{"compound": "atomic O adsorbed on Si-terminated MnP-type RhSi(011) (axes b < a < c) precovered with 15.2 Si per nm²", "system": "simulation cell of 1.58 nm² in the surface plane", "method": "rev-vdW-DF2", "d_min(O–Si), adsorbate O to surface Si [Å]": 1.70}